{"formula": "tetragonal Mg₂AuGaSe₄", "sg": "I4̄2m", "case": "free carriers (electrons)", "xc": "HSE06 + spin-orbit coupling", "S (300 K, doping 1e+18 cm⁻³) [uV/K]": -257, "S (300 K, doping 1e+19 cm⁻³) [uV/K]": -96, "S (300 K, doping 1e+20 cm⁻³) [uV/K]": -25}
{"formula": "trigonal Y₆Ge₃S₁₄", "sg": "P3", "case": "free carriers (electrons)", "xc": "r²SCAN + spin-orbit coupling", "S (300 K, doping 1e+18 cm⁻³) [uV/K]": -572, "S (300 K, doping 1e+19 cm⁻³) [uV/K]": -376, "S (300 K, doping 1e+20 cm⁻³) [uV/K]": -190, "S (300 K, doping 1e+21 cm⁻³) [uV/K]": -47}
{"formula": "rhombohedral InGa₄Sb₅", "sg": "R3m", "case": "hole-type charge carriers", "xc": "HSE06 + spin-orbit coupling", "S (300 K, doping 1e+18 cm⁻³) [uV/K]": 324, "S (300 K, doping 1e+19 cm⁻³) [uV/K]": 155, "S (300 K, doping 1e+20 cm⁻³) [uV/K]": 51}
{"formula": "cubic Zr₃SnO₈", "sg": "P4̄3m", "case": "hole-type charge carriers", "xc": "HSE06 + spin-orbit coupling", "S (300 K, doping 1e+18 cm⁻³) [uV/K]": 831, "S (300 K, doping 1e+19 cm⁻³) [uV/K]": 632, "S (300 K, doping 1e+20 cm⁻³) [uV/K]": 434, "S (300 K, doping 1e+21 cm⁻³) [uV/K]": 240}
{"formula": "tetragonal AgMg₂GaSe₄", "sg": "I4̄2m", "case": "hole-type charge carriers", "xc": "HSE06 + spin-orbit coupling", "S (300 K, doping 1e+18 cm⁻³) [uV/K]": 552, "S (300 K, doping 1e+19 cm⁻³) [uV/K]": 360, "S (300 K, doping 1e+20 cm⁻³) [uV/K]": 200, "S (300 K, doping 1e+21 cm⁻³) [uV/K]": 94}
{"formula": "rhombohedral Cd₄TeSe₃", "sg": "R3m", "case": "hole-type charge carriers", "xc": "HSE06 + spin-orbit coupling", "S (300 K, doping 1e+18 cm⁻³) [uV/K]": 409, "S (300 K, doping 1e+19 cm⁻³) [uV/K]": 212, "S (300 K, doping 1e+20 cm⁻³) [uV/K]": 47}
{"formula": "trigonal Ba₂H₃Br", "sg": "P3̄m1", "case": "hole-type charge carriers", "xc": "HSE06 + spin-orbit coupling", "S (300 K, doping 1e+18 cm⁻³) [uV/K]": 483, "S (300 K, doping 1e+19 cm⁻³) [uV/K]": 287, "S (300 K, doping 1e+20 cm⁻³) [uV/K]": 103}
{"formula": "monoclinic CaGe(PO₄)₂", "sg": "C2/c", "case": "hole-type charge carriers", "xc": "r²SCAN + spin-orbit coupling", "S (300 K, doping 1e+18 cm⁻³) [uV/K]": 613, "S (300 K, doping 1e+19 cm⁻³) [uV/K]": 416, "S (300 K, doping 1e+20 cm⁻³) [uV/K]": 226, "S (300 K, doping 1e+21 cm⁻³) [uV/K]": 92}
{"formula": "tetragonal Ti₃Ni₄Sb₄", "sg": "I4̄2m", "case": "hole-type charge carriers", "xc": "r²SCAN + spin-orbit coupling", "remark": "The undoped crystal's own electrons and holes change the coefficient by 10 μV/K or more up to 10¹⁸ per cm³ at 600 K and up to 10²⁰ at 900 K, and the second set's often at heavier doping and lower temperature too. Those values, of which some even have their sign reversed, hang on the gap, and on giving electrons and holes the same relaxation time. HSE06 gives these bands a gap of 0.81 eV", "S (300 K, doping 1e+18 cm⁻³) [uV/K]": 612, "S (300 K, doping 1e+19 cm⁻³) [uV/K]": 415, "S (300 K, doping 1e+20 cm⁻³) [uV/K]": 227, "S (300 K, doping 1e+21 cm⁻³) [uV/K]": 108}
{"formula": "C10H8CdN2O4S", "sg": "P-421m", "case": "holes", "xc": "r²SCAN + spin-orbit coupling", "S (300 K, doping 1e+18 cm⁻³) [uV/K]": 631, "S (300 K, doping 1e+19 cm⁻³) [uV/K]": 433, "S (300 K, doping 1e+20 cm⁻³) [uV/K]": 235, "S (300 K, doping 1e+21 cm⁻³) [uV/K]": 59}
{"formula": "Mg2HgCdS4", "sg": "I-42m", "case": "holes", "xc": "r²SCAN + spin-orbit coupling", "S (300 K, doping 1e+18 cm⁻³) [uV/K]": 592, "S (300 K, doping 1e+19 cm⁻³) [uV/K]": 396, "S (300 K, doping 1e+20 cm⁻³) [uV/K]": 210, "S (300 K, doping 1e+21 cm⁻³) [uV/K]": 86}
{"formula": "monoclinic Ti(PO₄)F", "sg": "C2/c", "case": "free carriers (electrons)", "xc": "HSE06 + spin-orbit coupling", "S (300 K, doping 1e+18 cm⁻³) [uV/K]": -675, "S (300 K, doping 1e+19 cm⁻³) [uV/K]": -477, "S (300 K, doping 1e+20 cm⁻³) [uV/K]": -283, "S (300 K, doping 1e+21 cm⁻³) [uV/K]": -117}